At the r²SCAN+rVV10 level, I41md NbP(103) on Fd-3m C(100) shows a d_min (film–substrate) of 1.84 Å and an interface dipole of -0.662 eV.